formula  system  method  remark  distance r(Na–B) to the 3 nearest B atoms adjacent to Na or to its site before relaxation [Å]  distance r(Na–As) to the 3 nearest As atoms adjacent to Na or to its site before relaxation [Å]  d(Na–As) for the 4th–6th nearest As atoms among those neighbouring Na or its original site [Å]  Na–As distance (7th nearest As among the neighbors of Na and of its original site) [Å]
c-BAs  Na substitutional on B, relaxed off-site Na, interstitial–vacancy-like configuration, defect charge -2  DFT-HSE06  from a small supercell, whose images affect the defect strongly  2.35  2.37  2.69  3.50